GeSiO₄ (C2, monoclinic), [100] axis strained uniaxially by +2.4% by SevenNet-l3i5 (machine-learned potential) -> strain energy 1.717 meV/atom, uniaxial stress σ (positive in tension) 1.452 GPa
ScZnInO₄ (R3m, rhombohedral), (0001)-plane biaxial strain: +1% by DFT (LDA) -> calculated Eg (direct) 1.836 eV
TiNb₂TaC₄ (P2/m, monoclinic), (010)-plane biaxial strain: +1.6% by DFT-r2SCAN -> length of lattice vector a 5.522 Å, lattice parameter b 3.116 Å, lattice constant c 5.532 Å, theoretical density 8.556 g/cm3, mean NN distance 2.224 Å, minimum first-shell distance around Ta 2.221 Å
LiGaSiO4 (C2/m), at 4 GPa by DFT-PBEsol -> maximum first-shell bond length around oxygen 1.686 Å, volume strain εV -2.735 %
ZrNb₂ (Fd-3m, cubic) by DFT-PBEsol -> compression modulus 150 GPa
Si₅GeSb₈ (Pm, monoclinic), [100] axis strained uniaxially by +3% by DFT (LDA) (remark: doubtful) -> mean density of states in a window of roughly ±0.4 eV centred on EF 0.312 states/eV per atom
Ti₃SiO₈ (C2/m, monoclinic), using the Ge₃SiO₈ cell parameters by DFT-r2SCAN -> mh* (harmonic average over directions) 1.984 mₑ
NaCl-type CeS, using the LaS cell parameters by DFT (LDA) (remark: doubtful) -> mean density of states in a window of roughly ±0.2 eV centred on EF 3.068 states/eV per atom, spin polarization near the Fermi level 43.94 %
Zn2SnHfO6 (R3) by MACE-MPA-0 (machine-learned potential) -> cell volume per atom 12 Å3/atom
Li2ScTaRh4 (R-3m) by PET-OMat-S (machine-learned potential) (remark: without LO-TO splitting) -> maximum zone-center phonon frequency (no LO-TO splitting) 416 cm^-1
4H-SiC (P63mc), +1% uniaxial strain along [0001] by GFN1-xTB (tight binding) -> calculated Eg (direct) 3.093 eV [observed: unstrained SiC (cubic, F-43m): smallest direct gap = 6.0 eV (300 K)]
beta-Hg₂MoO₄ (P2₁/c, monoclinic) by r2SCAN+D3(BJ) -> cell volume per atom 18 Å3/atom